{"formula": "Ca3Zr2O7 (calcium zirconium oxide)", "sg": "#36", "xc": "DFT-r2SCAN", "density [g/cm³]": 4.26, "energy above competing phases [meV/atom]": 24, "cohesive energy [eV/atom]": 6.64}